DFT results

r2SCAN + transition-state theory with r2SCAN vibrations run on CoSi2 (space group Fm-3m, no. 225), stoichiometric crystal (remark: this method missed its lab check on diffusion in compounds; the vibrations may not be converged with the k-points; a lower path may exist) finished: base-10 logarithm of the net-transport diffusion coefficient of cobalt, as distinct from its tracer value, in cm²/s at 100 °C = -47.2, base-10 logarithm of the net-transport diffusion coefficient of cobalt, as distinct from its tracer value, in cm²/s at 300 °C = -31.8, base-10 logarithm of the net-transport diffusion coefficient of cobalt, as distinct from its tracer value, in cm²/s at 400 °C = -27.4, pre-exponential term D0 of Co diffusion (net transport, not tracer) = 0.002 cm²/s